With SevenNet-l3i5 (machine-learned potential), we obtain for orthorhombic CdHgZnSe$_{3}$ (Imm2, No. 44) a bulk modulus K of 47 GPa.
Calculations on tetragonal TiMoCoAl$_{5}$ (P4/mmm, No. 123) with SevenNet-l3i5 (machine-learned potential) yield an elastic constant C$_{44}$ of 48.93 GPa and a Poisson's ratio (Hill) of 0.418.
Calculations on tetragonal BaAl$_{2}$ZrO$_{6}$ (P4/mmm, No. 123) with DFT-r2SCAN yield a formation energy of -3.22 eV per atom.
With DFT (LDA), we obtain for WMoS2Se2 (P-6m2) (-2% uniaxial strain along [1-100]) an energy relative to the unstrained structure of 5.013 meV atom⁻¹ and a tension-positive uniaxial stress of -4.463 GPa.
With DFT-PBEsol, we obtain for PX-phase lead titanate (+2.25% (001) biaxial strain, out-of-plane dimension fixed) a computed band gap E$_{g}$ of 2.18 eV.
With DFT-PBEsol, we obtain for Ga3GdO6 (Cm) a hole eff. mass (directional harmonic avg.) of 1.467 m_0 and a highest spin magnetic moment among all atomic sites of 6.769 μB.
With DFT-r2SCAN, we obtain for orthorhombic HfZrTi$_{2}$S$_{8}$ (Pmm2, No. 25) a volume of 23.4 Å3/atom.
Calculations on tetragonal AgCuBr$_{2}$ (P$\bar{4}$m2, No. 115) with r²SCAN+D3(BJ) yield a computed smallest direct gap of 1.095 eV.
Calculations on Bi2RuVO6 (P4/mmm) with SevenNet-l3i5 (machine-learned potential) yield a volume of 12.4 Å3/atom.
With rVV10, we obtain for molysite (FeCl3) (R-3) (+1% uniaxial strain along [11-20]) (remark: not the ground state) a unit-cell edge length a of 6.111 Å, a cell length c of 17.18 Å, a density of 2.889 g cm⁻³, an average nearest-neighbor distance ⟨d$_{NN}$⟩ of 2.402 Å, a shortest Cl–neighbor distance in the first coordination shell of 2.397 Å and a longest center-to-vertex distance in the Cl coordination polyhedron of 2.434 Å. Experiment gives unstrained FeCl3 (R-3) a density of 2.898 g/cm³ (298 K). Experiment gives unstrained FeCl3 (α-TiCl3 type, R-3) a = 6.05, c = 17.38 Å (X-ray diffraction).
With DFT-PBE, we obtain for tetragonal hafnium oxide (P4$_{2}$/nmc, No. 137) (pressurized to 8 GPa) an average high-frequency dielectric constant of 5.064 and a polarization-averaged long-wavelength refractive index of 2.250. In experiments on HfO2 (phase not stated) at ambient pressure, the electronic permittivity is 4 (refractive index squared) and the refractive index is 1.95 (infrared).
With DFT-PBE, we obtain for cubic Ta$_{3}$Cr$_{2}$C (P4$_{1}$32, No. 213) a formation energy of -0.09 eV per atom.